Computed values

compound; symmetry; system; method; remark; result
AgAu6Ba2Zn(010) surface; No. 12; thickness t = 13.8 Å; MACE-MPA-0 (machine-learned potential); doubtful; surface energy 0.50 J/m2
Mo5Ta6W; No. 71; -; r2SCAN; -; volume 16.7 Å³/atom
Li3Hg2In3Se3S5; P1; -; HSE06; -; elastic Debye temperature 214.5 K
Hf2Si2W(100) surface; No. 127; thickness t = 16.5 Å; r2SCAN; -; work function 4.13 eV
Hg2Rh; No. 123; Cd at the Hg position, sublattice concentration 1/16; HSE06; -; substitution energy -0.23 eV
Cd6SSe4Te; C2; (100) surface, 19.4 Å film; r2SCAN; -; surface energy 0.36 J/m2
ordered W0.25Mo0.75Se1.75Te0.25; No. 6; neutral missing Mo atom (next to 4 Se and 2 Te), 24 atoms per supercell, pure elements as reference; LDA; doubtful: it includes the strain energy of another functional's geometry; formation energy 4.44 eV
I3Re; No. 11; Cl at the I position (site 3 of 6), sublattice concentration 1/18; r2SCAN; doubtful: it includes the strain energy of another functional's geometry; substitution energy -0.82 eV
As3BiPd4(010) surface; No. 44; thickness t = 12.0 Å; PBEsol; -; work function 4.98 eV
Pd6Sb3Y2; No. 189; -; PBEsol; -; formation energy -0.68 eV/atom
B19 PtV; -; -; HSE06; -; theoretical band gap 0.00 eV
Au4GaLa2Si3; No. 115; -; TM; -; density of states within about 0.4 eV of the Fermi level 0.369 states/eV per atom
AlPd2Pt13; No. 38; closely spaced dopants; HSE06; -; density of states within about 0.4 eV of the Fermi level 0.869 states/eV per atom
CdZn4S4Se; I-4m2; -; PBEsol; -; "elastic constant C13 60.47 GPa; elastic constant C33 97.33 GPa; elastic constant C44 39.33 GPa; Poisson's ratio (Hill average) 0.324; longitudinal speed of sound in a polycrystal 4.886 km/s; transverse speed of sound in a polycrystal 2.495 km/s"
AgF5Zn2; No. 63; -; PET-MAD-S 1.6 (machine-learned potential); -; volume 12.8 Å³/atom
Ba8ZnGa2; C2/m; -; PBEsol; -; "density of states within about 0.4 eV of the Fermi level 1.018 states/eV per atom; shear modulus (Hill average) 9.42 GPa; Young's modulus (Hill average) 23.45 GPa; Poisson's ratio (Hill average) 0.244; longitudinal speed of sound in a polycrystal 2.377 km/s; transverse speed of sound in a polycrystal 1.383 km/s"